With LAK on r2SCAN geometries, we obtain for an O atom (bonded to 1 In and 2 Ga; 3.82 Å from the defect) at an O vacancy holding two H (charge +2; as one H on metal and a hydroxyl; the missing O was bonded to 2 In and 1 Zn; nearest metals In at 2.1 Å, Zn at 2.1 Å, In at 2.2 Å, Ga at 2.9 Å and Zn at 3.4 Å) in amorphous InGaZnO4 cooled from the melt at 3 K/ps (remark: such values missed their lab check; a learned potential made the glass) a C_Q(¹⁷O) of 4.46 MHz.